Calculations on the prereaction complex for the ligand exchange W(CH3)3Br2(g) + Al(CH3)3(g) → W(CH3)4Br(g) + Al(CH3)2Br(g) (doublet state) with r2SCAN-D4//ωB97X-D3(BJ) (remark: not checked against measurements; strong spin-orbit coupling is left out) yield an enthalpy minus the summed enthalpies of the isolated reactants, all at 298 K of -37.4 kJ/mol.
With HSE06-D3(BJ)//r2SCAN+rVV10, we obtain for the reaction O-H* + InMe3 → O-InMe2* + CH4 (first ligand exchange) on Si(111), with one OH on each top Si atom (1.15 nm² supercell) (remark: not checked against measurements) a reactant adsorption energy (negative if bound) of -0.85 eV, a net energy change from isolated reactants to isolated products of -1.53 eV, a reaction energy from isolated reactants to adsorbed products (before desorption) of -1.73 eV and a desorption energy of the gas-phase product of 0.19 eV.
With r2SCAN-D4/SMD//B3LYP-D4, we obtain for aqueous-phase scission of the silicon–oxygen bond in Si(OSiH3)(OH)2-OSiH3 (a molecular model for SiO2) by the F⁻ ion (1 extra explicit H2O, 1 M etchant, associative mechanism) (remark: this method missed its lab check; the change with temperature is unreliable; with so few waters the barrier may be far off) a base-10 logarithm of the per-bond Eyring rate in s⁻¹ at 80 °C and an etchant concentration of 1 mol L⁻¹ of 5.8.
Calculations on the gas-phase reaction Co(tmeda)Cl2 + CH3 → Co(CH3N(CH2)CH2CH2N(CH3)CH3)Cl2 + CH4 (tmeda: tetramethylethylenediamine) with ωB97M-V//ωB97X-D3(BJ) (remark: spin-contaminated) yield a κ_Eck at 100 °C for the highest-lying TS of 14, a κ_Eck at 200 °C for the highest-lying TS of 4.5, a κ_Eck at 300 °C for the highest-lying TS of 2.7 and a κ_Eck at 400 °C for the highest-lying TS of 2.
With HSE06//r2SCAN+rVV10, we obtain for OH/H-terminated GaN(10-10) (OH on every top Ga, H on every top N) with 8.1 HCl nm⁻² adsorbed (0.99 nm² surface cell) (remark: a rebuilt layer, which a real surface needn't reach) a ΔE_vac vs. the unmodified surface (referenced to the potential deep in the slab) of 1.81 eV.
With r2SCAN ΔSCF on r2SCAN+rVV10 geometries, we obtain for a Sn atom (in C5H15N2O3Sn; bonded to O and 2 N, and to O of the surface) of the adsorbed product of the step O-SnMe(NMe2)2* + O3 → O-Sn(NMe2)2(OOOMe)* (earlier: SnMe(NMe2)3 binds at O-H and loses NMe2 as HNMe2) on (101) surface of α-cristobalite SiO2 with a single-silanol density of 4.9 nm⁻² (surface concentration Γ = 0.61 nm⁻²) (remark: not checked against measurements; the product may have lower forms) a core-level Sn 3d5/2 binding-energy shift (relative to Sn bonded to 3 N and C in gaseous SnMe(NMe2)3) of 1.55 eV, an initial-state part of the Sn 3d5/2 shift (relative to Sn bonded to 3 N and C in gaseous SnMe(NMe2)3) of 2.03 eV and a final-state (screening) part of the Sn 3d5/2 shift (relative to Sn bonded to 3 N and C in gaseous SnMe(NMe2)3) of -0.48 eV.
Calculations on an added N atom (bonded to 3 C at 1.53 to 1.54 Å; 1.2 Å into the 4H-SiC from the interface at the Si face (0001) of 4H-SiC) at a Si dangling bond (backed by three C) with N in place of the Si (charge +1; spin moment 1 μB; 1.2 Å into the 4H-SiC from the interface at the Si face (0001) of 4H-SiC) in a stack of SiO2 on the polar planes of SiC (4H polytype) with HSE06 (remark: one small model of the interface) yield a ground-state IAO charge of N of 0.00 e.
With r2SCAN+rVV10//rev-vdW-DF2, we obtain for the reaction Cu(P(CH3)3)(Cp)* → Cu(P(CH3)3)* + (Cp)* on Al-terminated θ-CuAl2(001) precovered with 3.3 (Cp) per nm² (surface cell area 1.83 nm²) (remark: the same calculation in rev-vdW-DF2 missed its lab check on clean surfaces' barriers; the barrier may be far too high, as the path may not begin at the reactant's lowest pose; the surface itself rearranges; the layer rearranges into a higher form than its reference, and a lower one may exist; the search may have missed a lower arrangement of the layer; it binds differently on the clean surface) a transition-state energy relative to that on the clean surface, both referenced to the gas phase of 1.32 eV.